r2SCAN+rVV10 run on one Ta atom adsorbed on a freestanding 1H-MoS2 monolayer bearing one upper-surface V_S, at 6% biaxial tension, where the adatom comes to rest after approaching the upper face finished: atoms-in-molecules (AIM) charge on Ta = 1.15 e, μ_Ta (Hirshfeld) = 0.01 μ_B, net magnetic moment (spin) = 1 μ_B, nearest-neighbor Ta–S distance = 2.45 Å, nearest-neighbor Ta–Mo distance = 2.55 Å
HSE06 on r2SCAN geometries run on a-GaZnO (Ga:Zn = 5:1), O atom (bonded to 2 Ga and 1 Zn at 1.82 to 1.92 Å), no defects, quench #4 (remark: such values missed their lab check; a learned potential made the glass) finished: ¹⁷O quadrupole coupling C_Q (eQV_zz/h) = 4.16 MHz
rev-vdW-DF2//r2SCAN+rVV10 run on a-SiO2 with a free-OH surface coverage of 1.4 groups/nm², etch step (*O)3Si(OH) + H2O(g) → (*O)2Si(OH)2 + *OH (H2O breaking the Si-O back bond, with a neighbouring group of the surface as the proton's relay), scission of the 1.64 Å bond at the Si with starting Si-O bonds of 1.62, 1.64, 1.64 and 1.66 Å, in-plane cell area 1.45 nm² (remark: not checked against measurements; one patch of a glass that a learned potential made; one site of one small amorphous model; other bonds change too; the surface is metastable, as it has a lower form) finished: product energy minus the sum of the isolated reactant energies = -0.80 eV
PBEsol ΔSCF on r2SCAN+rVV10 geometries run on bare (111)-oriented aluminum surface, Ru atom (in O3Ru; bonded to 3 O, and to Al of the surface) of reacted RuO4 (split into O3Ru (on Al) and O (on Al)), 0.91 nm⁻² coverage (remark: its lab check passed, but had no case like this; its calibration, in a metal, may not carry over; other products may be lower; less sure for a transition metal in a compound) finished: Ru 3d5/2 core-level binding energy (CLBE, Fermi-level reference, aligned to one measured peak) = 280.36 eV
HSE06 hybrid DFT run on HfZrO4 [Pc], La on Zr's site next to Ta on Hf's site, polar orthorhombic phase, Hf and Zr in alternate (001) planes, charge +1, spin 1/2, about C1 symmetry, nucleus: Ta with 7 O at 1.93 to 2.24 Å, part of the defect, 5.12 Å from the atom with the most spin (remark: transition-metal guests' couplings missed their lab check; a lower, rearranged state exists; the isotropic part lacks core polarization; in a test radical the isotropic part was over 25% off the all-electron value) finished: ¹⁸¹Ta anisotropic hyperfine parameter b (A∥ = a + 2b) = 0.13 MHz
optB88-vdW on rev-vdW-DF2 geometries run on clean rutile TiO2(110), ordered monolayer of the carboxylic acid C12H24O2 (R-COOH → RCOO* + H*, R = undecyl, H* on a surface anion), 3.49 molecules/nm², 2 per cell (remark: not checked against measurements; sensitive to the slab's thickness) finished: grafting energy per molecule from the vapour onto the ungrafted surface (favourable when negative) = -2.89 eV
B3LYP-D4/C-PCM run on AlP model cluster AlCl2(H2O)-PH2 at the second intermediate of its aluminum–phosphorus bond cleavage by HCl in aqueous medium, 3 further explicit waters, etchant at 1 mol/L, its parts already together, a path on which the metal first binds the new group; at this point: with the bond whole and a new group other than water on the metal finished: interatomic distance r(Al-P) for the bond to the departing group = 2.547 Å
r2SCAN+rVV10//rev-vdW-DF2 run on reaction Rh(acac)(cod)* → Rh(CH3C(O)CHC(CH2)O)(cod)* + H* on Rh(211) precovered with 4.5 Si per nm², 1.78 nm² cell, acac: acetylacetonate, cod: 1,5-cyclooctadiene (remark: the same calculation in rev-vdW-DF2 missed its lab check on clean surfaces' barriers; the slab's lower magnetic state isn't used) finished: forward activation barrier from the adsorbed reactant = 0.74 eV, ETS relative to the gas-phase reactant = -3.28 eV
HSE06 on r2SCAN geometries run on amorphous 2:1:2 indium-gallium-zinc oxide, O atom (bonded to 2 In and 2 Zn; 2.80 Å from the defect) at an O vacancy (charge +2; the missing O was bonded to 2 In, 1 Ga and 1 Zn; nearest metals Ga at 2.1 Å, Zn at 2.4 Å, In at 2.4 Å, In at 2.7 Å and Ga at 3.0 Å) (remark: such values missed their lab check; a learned potential made the glass; includes a lasting rearrangement of the glass) finished: ¹⁷O quadrupole coupling C_Q (eQV_zz/h) = -2.25 MHz
r2SCAN+rVV10 on rescaled rev-vdW-DF2 geometries run on bulkward diffusion of F at C54-phase TiSi2(131) (Si/Ti termination), axes a < b < c, the most weakly bound atom of an adsorbed layer of 5.4 F atoms/nm² (4 per cell), with the others left on the surface, from its most stable site up to 2.15 Å deep to that 2.15 to 4.3 Å deep (remark: not checked against measurements; the saddle leads to a state with a displaced host atom; not the effective barrier, as the route passes a lower minimum that would trap the atom) finished: energy of the saddle point relative to the starting site, without zero-point energy = 1.98 eV
HSE06 on r2SCAN geometries run on amorphous In-Ga-Zn oxide (In:Ga:Zn = 1:1:4), In atom (neighbours O at 2.06, 2.08 and 2.08 Å; nearest metal Zn at 3.07 Å; 1.89 Å from the defect) with the most spin in its sphere at an O vacancy with one H 3.6 Å away (charge 0; as H on metal; the missing O was bonded to 2 In and 2 Zn; the metals nearest to the vacant site are In at 1.9 Å, In at 2.2 Å, Zn at 2.3 Å, Zn at 2.5 Å and In at 3.5 Å) (remark: a learned potential made the glass; it may ionize in a larger cell; this form is never the stable one in HSE06) finished: spin-up minus spin-down s-electron count in the atomic PAW sphere = 0.090 electrons, atomic p spin population (PAW sphere) = 0.070 electrons, d component of the site-projected spin magnetisation (PAW sphere) = 0.012 electrons
r2SCAN meta-GGA run on 4H-silicon carbide [P63mc, no. 186], Vac_Si-P_Si associate, 4H polytype, charge -3, Cs symmetry, local vibrational mode: the 2nd highest of 3 found about its light atoms, mostly of atoms other than the defect's P, in a phonon gap (remark: its lab check passed, but had no case like this; the defect has a further local mode, which wasn't calculated) finished: ¹²C→¹³C isotope shift of the harmonic frequency for one C atom 1.85 Å from the defect's P = -16.6 cm-1
DFT (PBEsol) run on diamond-cubic Ge [Fd-3m], Ga on Ge's site next to N on Ge's site, at the measured lattice, charge 0, C3v symmetry finished: mean N–Ge distance over 3 neighbors of the defect N atom in a 64-site cell with one k-point = 2.090 Å
r2SCAN on HSE06 geometries run on rutile tin dioxide, Vac_Sn-Nb_Sn associate, charge -2, spin 1/2, about C1 symmetry, nucleus: Sn with 6 O at 2.04 to 2.08 Å, 3.98 Å from the atom with the most spin (remark: the isotropic part lacks core polarization) finished: isotropic component of the tin-119 hyperfine tensor = 30.9 MHz, anisotropic ¹¹⁹Sn hyperfine coupling constant b (A∥ = a + 2b) = -0.40 MHz
harmonic transition-state theory on RPBE//rev-vdW-DF2 run on SiH2(CH3)2* → SiH2CH3* + CH3* on W(110) (remark: it probably has a faster way to split) finished: log10(k1/s⁻¹), forward step, T = 200 °C = 8.3, log10(k1/s⁻¹), forward step, T = 300 °C = 9.1, log10(k1/s⁻¹), forward step, T = 400 °C = 9.7, log10(k_rev/s⁻¹) at 300 °C, per site at unit coverages = 4.3, log10 of the reactive sticking coefficient at 300 °C = 0.0
B3LYP-D4/C-PCM run on the first transition state in the aqueous cleavage of the Si-O bond of Si(OH)2-O in the ring Si(OH)2O(SiH2O)2 (a cluster model of strained SiO2) by HF with H3PO4, 3 further explicit waters, etchant at 1 mol/L, its parts already together, associative path; at this point: Si-F forms finished: interatomic distance r(Si-O) for the bond to the departing group = 1.645 Å, magnitude of the imaginary wavenumber = 167 cm-1, length of the forming Si–F bond = 2.249 Å, angle between the forming bond and the leaving-group bond = 81 degrees
r2SCAN+rVV10 run on NaTaO3 (perovskite), (110) film at +2% biaxial strain, space group Pna21, pseudocubic axes a ≤ b (remark: this method missed its lab check; functionals disagree on how polar it is; the cell is polar, so this may be a frozen ferroelectric's response; its force constants are noisier than usual; r2SCAN+rVV10 missed a lab check of how strain shifts anatase's soft mode; the soft mode is very sensitive to the pseudopotentials) finished: polar soft-mode frequency ωSM along a = 100 cm-1, b-axis soft-mode frequency = 100 cm-1, soft-mode frequency (E ∥ c) = 64 cm-1, ratio of the soft-mode dielectric strength to the ionic permittivity along a = 0.43, relative contribution of the soft mode to the lattice dielectric constant along b = 0.43, fractional soft-mode contribution to ε_ion along c = 0.25
r2SCAN+rVV10 run on bare (110)-oriented tantalum surface, Ga atom (in C2H5Ga; bonded to C, and to 3 Ta of the surface) of reacted GaEt3 (split into C2H5Ga (on Ta), C2H5 (on Ta), C2H4 (on Ta) and H (on Ta)), 0.81 nm⁻² coverage (remark: other products may be lower) finished: Ga-C bond distance = 1.97 Å, shortest adsorbate–surface Ga–Ta distance = 2.69 Å, max. Ga-Ta bond length (adsorbate-substrate) = 2.80 Å, height along the surface normal, measured from the adsorbate-free slab's topmost heavy atom = 2.1 Å
r2SCAN meta-GGA run on amorphous In-Ga-Zn oxide (In:Ga:Zn = 2:1:3), Ga atom (bonded to 4 O; 3.67 Å from the defect) at an O vacancy holding one H (charge +1; as H on metal; the missing O was bonded to 1 In, 1 Ga and 1 Zn; nearest metals Zn at 1.9 Å, In at 2.2 Å, In at 3.0 Å, Zn at 3.1 Å and Zn at 3.1 Å) (remark: not checked against measurements; a learned potential made the glass; includes a lasting rearrangement of the glass; without the cell's charged background, about 0.2 eV higher per unit of positive charge; with the core hole its sign may differ) finished: initial-state ΔBE(Ga 1s) vs. the Ga mean in the defect-free film = 0.35 eV, Ga 1s BE shift (initial state only, same atom, defective minus pristine) = 0.48 eV
r2SCAN meta-GGA run on a-InZnO (In:Zn = 2:1), H atom (of a hydroxyl; nearest O at 0.995 and 1.68 Å; its O has In at 2.28 Å (which has 6 O), In at 2.36 Å (6 O), In at 2.53 Å (4 O)) at interstitial H (charge -1; as a hydroxyl; nearest metals In at 2.4 Å, In at 2.7 Å, In at 2.7 Å, In at 2.8 Å and Zn at 2.8 Å) (remark: such values missed their lab check, which had only other elements; a learned potential made the glass; the structure isn't a minimum in HSE06; it may ionize in a larger cell; metals trap two of the electrons, and in HSE06 such forms are almost never as stable as charge +1) finished: C_Q(²H) = 0.204 MHz, EFG asymmetry parameter η = 0.07
HSE06 hybrid DFT run on Cd1 Mg3 Te4 [P-43m, no. 215], Zr_Cd, ordered alloy, elemental reference states for all atomic chemical potentials (remark: a hybrid suits this metal reservoir poorly; not checked against measurements) finished: defect formation enthalpy with the Fermi energy at midgap = 0.54 eV, favored charge state for the Fermi level at the gap center = 1 e, energy of formation for net charge +2 with the electron chemical potential at the VBM = -1.83 eV, energy of formation for net charge +1 with the electron chemical potential at the VBM = -0.84 eV, energy of formation for net charge 0 with the electron chemical potential at the VBM = 1.10 eV
BEEF-vdW on rescaled rev-vdW-DF2 geometries run on substitutional Pd at the Si site 0.6 Å below the Co/Si-terminated CoSi(100) surface (remark: the same calculation in rev-vdW-DF2 missed its lab check on pure metals; the clean slab may be magnetic) finished: Pd_Si defect formation energy with chemical potentials from solid Pd and solid Si = 1.59 eV
rev-vdW-DF2 run on CH2OH on Ru(0001) with 5.9 preadsorbed O atoms per nm², A = 1.02 nm² finished: net adsorbate charge (Bader partitioning of the electron density) = -0.14 e, ΔΦ_ads = -0.44 eV, maximum harmonic vibrational wavenumber of the adsorbate = 3553 cm-1
CCSD(T)//ωB97X-D3(BJ) run on the gas-phase dissociative ionization e⁻ + Te(NH2)(OtBu) → Te(NH2)⁺ + OtBu + 2 e⁻ (remark: not checked against measurements; a ground state's spin is unsure) finished: reaction threshold energy from thermochemistry at 0 K = 10.64 eV
ωB97M-V/SMD//B3LYP-D4 run on cleavage of the Si–O bond in Si(C2H5)(CH3)2-OSiH3 (a model cluster for a silylated oxide or low-k dielectric) by aqueous OH⁻, 1 M etchant, 3 more waters treated explicitly, associative channel (remark: this method missed its lab check) finished: ΔEel(separated reactants → reactant complex) = -28.6 kJ mol⁻¹, electronic energy of the first transition state (Si-O bond formation) relative to the separated reactants = 1.2 kJ mol⁻¹, electronic energy ΔE of the addition intermediate referenced to the free reactants = -10.0 kJ mol⁻¹, electronic energy of the second transition state (Si–O bond breaking) with respect to the isolated reactants = -9.0 kJ mol⁻¹, electronic energy of the product complex relative to the isolated reactants = -65.2 kJ mol⁻¹
PBEsol on HSE06 geometries run on cubic indium oxide, Rh_In, charge +1, spin 1/2, on the In site with 6 O at a mean 2.18 Å, about Ci symmetry, nucleus: O with 1 Rh at 2.00 Å and 3 In at 2.21 to 2.28 Å, 2.0 Å from the atom with the most spin, mean of 2 alike finished: isotropic part of the ¹⁷O hyperfine tensor = -1.95 MHz, anisotropic ¹⁷O hyperfine coupling constant b (A∥ = a + 2b) = -7.16 MHz, ¹⁷O CQ = -3.92 MHz, integrated spin magnetization in the atom's Voronoi volume = 0.044 electrons
spin-polarized r2SCAN+rVV10 on geometries relaxed without spin run on a shorted capacitor of polar (Pca21) HfO2 (001) between Ti-ended TiN(111) electrodes, 8 cation planes thick, rock-salt TiN strained to fit the film, abrupt single-domain model, polarization counted from cubic fluorite, with 1/2 O added and 1/2 H added for each outermost cation at its top interface, polarized toward the top interface (remark: the same calculation in HSE06 missed its lab check) finished: electron Schottky barrier height with polarization pointing away from the interface = 1.07 eV, electron SBH at the interface on the head side of the polarization vector = 1.11 eV, φBp at the interface where P points from the electrode into the film = 3.90 eV, hole barrier height for polarization directed toward the interface = 3.86 eV
r2SCAN meta-GGA run on Al1 Os1 [Pm-3m, no. 221], freestanding 1.48 nm (110) film, 7-atomic-layer-thick film finished: electronic density of states at the Fermi energy, N(EF) = 0.756 states/(eV atom)
r2SCAN meta-GGA run on substitutional Sn solute at the (221)[1-10] Σ9 symmetric tilt grain boundary of fcc Au, tin at an areal density of one atom per 0.51 nm² of interface, tensile loading normal to the interface at 0 K, no transverse strain allowed, 76-site bicrystal with a minimum width of 5.8 Å and interfaces 13 Å apart finished: mean lateral stress at the highest normal stress, tension positive = 9.3 GPa, τb at peak σn = 0.1 GPa
PBEsol ΔSCF on r2SCAN+rVV10 geometries run on clean monoclinic ZrO2(-111) surface, surface O atom (bonded to 3 Zr, and to S of the adsorbate; 0.2 Å below the adsorbate-free surface's top heavy atom) beside reacted SF4 (split into F3S (on O and Zr) and F (on Zr)), 0.75 nm⁻² coverage (remark: its lab check passed, but had no case like this; other products may be lower) finished: O 1s binding energy (referenced to the vacuum level of the adsorbate-free surface, calibrated to one measured line) = 538.43 eV, XPS chemical shift of O 1s from the substrate component = 3.09 eV
HISS + transition-state theory with a kT/h prefactor run on Ga dangling bond (back-bonds to two As and one O) near Al2O3 on In0.5Ga0.5As(001) with a cation-terminated surface, 0.5 Å into the In0.5Ga0.5As from interface 2, the lower cation-terminated (001) face of In0.5Ga0.5As against Al2O3, total charge 0, reaction: Ga-H + NH3 → Ga-NH2 + H2 (remark: one path at one site in one model; not checked against measurements) finished: decadic logarithm of the forward rate constant in 1/s, corrected for zero-point energy, at 125 °C = -6.5, decadic logarithm of the forward rate constant in 1/s, corrected for zero-point energy, at 400 °C = 1.7, decadic logarithm of the ZPVE-corrected rate constant of the reverse reaction in s⁻¹ at 125 °C = -3.9, decadic logarithm of the ZPVE-corrected rate constant of the reverse reaction in s⁻¹ at 400 °C = 3.2
DD-PBE0 on HSE06 geometries run on w-aluminum nitride, Li_Al-Ga_Al associate, charge 0, spin 1, about Cs symmetry, nucleus: Al with 4 N at 1.86 to 1.89 Å, 1.89 Å from the atom with the most spin, mean of 2 alike (remark: the sign means little, as η is near 1) finished: e²qQ/h of ²⁷Al = 3.87 MHz